rearranged a-Si3N4 with F and NH, loaded with 3.4 adsorbed HF per nm², removal of one surface atom as NH3(g), 1.16 nm² cell
functional: rev-vdW-DF2//r2SCAN+rVV10
remark: not checked against measurements; a rebuilt layer, which a real surface needn't reach; an upper bound; one patch of a glass that a learned potential made
E_removal (easiest site found, any ligands from the surface): 0.66 eV

rearranged form of bare C54-TiSi2(001), after adsorbing 7.7 N per nm², removal of one surface atom as Ti(g), 1.57 nm² cell
functional: r2SCAN+rVV10
remark: not checked against measurements; a rebuilt layer, which a real surface needn't reach; an upper bound
E_removal (easiest site found, any ligands from the surface): 6.55 eV

initially bare monoclinic WO3 (001) surface after exchanging 0.9 O nm⁻² for 2 F apiece, removal of one surface atom as WO2F2(g), 1.08 nm² cell
functional: r2SCAN+rVV10
remark: not checked against measurements; an upper bound
E_removal (easiest site found, any ligands from the surface): 4.69 eV

initially bare cubic TaN(100), after replacing 10.4 N per nm² by 2 O each, removal of one surface atom as TaO2(g), 0.77 nm² cell
functional: RPBE//r2SCAN+rVV10
remark: not checked against measurements; a rebuilt layer, which a real surface needn't reach; an upper bound; r2SCAN+rVV10's magnetism here may be an artefact; the slab may be too thin; the starting surface has a lower form
E_removal (easiest site found, any ligands from the surface): 4.87 eV

initially bare ZrN(100), after replacing 2.4 N per nm² by 2 O each, removal of one surface atom as Zr(g), 0.84 nm² cell
functional: RPBE//r2SCAN+rVV10
remark: not checked against measurements; a rebuilt layer, which a real surface needn't reach; an upper bound
E_removal (easiest site found, any ligands from the surface): 7.15 eV

Rh(100) surface carrying 20.9 adsorbed fluorine atoms per nm², with no termination before adsorption, removal of one surface atom as RhF3(g), 1.15 nm² cell
functional: rev-vdW-DF2//r2SCAN+rVV10
remark: not checked against measurements; a rebuilt layer, which a real surface needn't reach; an upper bound; its electronic state is in doubt; r2SCAN+rVV10's magnetism here may be an artefact
E_removal (easiest site found, any ligands from the surface): 3.73 eV

hexagonal 4H-SiC(11-20), initially bare, with H adsorbed at 11.2 per nm², removal of one surface atom as SiH(g), 1.07 nm² cell
functional: RPBE//r2SCAN+rVV10
remark: not checked against measurements; an upper bound
E_removal (easiest site found, any ligands from the surface): 8.36 eV

Ge(110):H (1 ML H on the top Ge atoms) after adsorption of 26.5 O per nm², removal of one surface atom as GeO(g), 1.36 nm² cell
functional: RPBE//r2SCAN+rVV10
remark: not checked against measurements; a rebuilt layer, which a real surface needn't reach; an upper bound
E_removal (easiest site found, any ligands from the surface): 0.96 eV